| compound | space group | functional | result |
|---|---|---|---|
| La5CoIrAu2 | Cmc21 | r2SCAN meta-GGA | iridium electric field gradient (V_zz) -8.89 ×10²¹ V/m²; asymmetry parameter of the electric field gradient at Ir 0.77 |
| tetragonal W3RuIr2 | P4/mmm | r2SCAN meta-GGA | ruthenium electric field gradient (V_zz) -0.25 ×10²¹ V/m²; Ru NQCC (absolute value) 2.82 MHz; highest-frequency Ru NQR line 0.845 MHz; iridium electric field gradient (V_zz) -3.11 ×10²¹ V/m²; asymmetry parameter of the electric field gradient at Ir 0.00 |
| orthorhombic Ba2Pt2Ag | Immm | r2SCAN meta-GGA | platinum electric field gradient (V_zz) 34.0 ×10²¹ V/m²; asymmetry parameter of the electric field gradient at Pt 0.78 |
| triclinic AuPaCl6 | P-1 | r²SCAN+rVV10 | gold electric field gradient (V_zz) -34.3 ×10²¹ V/m²; asymmetry parameter of the electric field gradient at Au 0.38; Au NQCC (absolute value) 453 MHz; highest-frequency Au NQR line 232 MHz |
| TiMnCo2Pt2Al2 | P-4m2 | r2SCAN meta-GGA | platinum electric field gradient (V_zz) 5.21 ×10²¹ V/m²; asymmetry parameter of the electric field gradient at Pt 0.15 |
| rhombohedral Sr2Rh3Pt | R-3m | r2SCAN meta-GGA | rhodium electric field gradient (V_zz) -3.78 ×10²¹ V/m²; asymmetry parameter of the electric field gradient at Rh 0.22 |
| orthorhombic Cr2Co5Ir | Amm2 | r2SCAN meta-GGA | iridium electric field gradient (V_zz) 11.7 ×10²¹ V/m²; asymmetry parameter of the electric field gradient at Ir 0.11; Ir NQCC (absolute value) 231 MHz; highest-frequency Ir NQR line 116 MHz |
| tetragonal CaPtZnSi2 | I-4m2 | r2SCAN meta-GGA | platinum electric field gradient (V_zz) -7.35 ×10²¹ V/m²; asymmetry parameter of the electric field gradient at Pt 0.00 |
| Ti3NiRhIrGa3 | P-6 | r2SCAN meta-GGA | iridium electric field gradient (V_zz) 24.6 ×10²¹ V/m²; asymmetry parameter of the electric field gradient at Ir 0.00 |
| HgPdP2O7 | C2/c | r2SCAN meta-GGA | mercury electric field gradient (V_zz) -49.0 ×10²¹ V/m²; asymmetry parameter of the electric field gradient at Hg 0.80; Hg NQCC (absolute value) 459 MHz; highest-frequency Hg NQR line 253 MHz |
| tetragonal RbNaOsO4 | I-4 | r2SCAN meta-GGA | osmium electric field gradient (V_zz) 24.4 ×10²¹ V/m²; asymmetry parameter of the electric field gradient at Os 0.00; Os NQCC (absolute value) 508 MHz; highest-frequency Os NQR line 254 MHz |
| tetragonal Mn2Co2Ir2AlSi | P-4m2 | r2SCAN meta-GGA | iridium electric field gradient (V_zz) -1.85 ×10²¹ V/m²; asymmetry parameter of the electric field gradient at Ir 0.94 |
| cubic Cs4Au3 | I-43d | r2SCAN meta-GGA | gold electric field gradient (V_zz) -0.77 ×10²¹ V/m²; asymmetry parameter of the electric field gradient at Au 0.00 |
| trigonal CaZrPt2Ga2 | P-3m1 | r2SCAN meta-GGA | platinum electric field gradient (V_zz) 34.9 ×10²¹ V/m²; asymmetry parameter of the electric field gradient at Pt 0.00 |
| orthorhombic La4AuGa3 | Pmm2 | r2SCAN meta-GGA | gold electric field gradient (V_zz) 19.9 ×10²¹ V/m²; asymmetry parameter of the electric field gradient at Au 0.46; Au NQCC (absolute value) 264 MHz; highest-frequency Au NQR line 136 MHz |
| AuRhS2 | R-3m | r2SCAN meta-GGA | gold electric field gradient (V_zz) -48.5 ×10²¹ V/m²; asymmetry parameter of the electric field gradient at Au 0.00; Au NQCC (absolute value) 641 MHz; highest-frequency Au NQR line 321 MHz |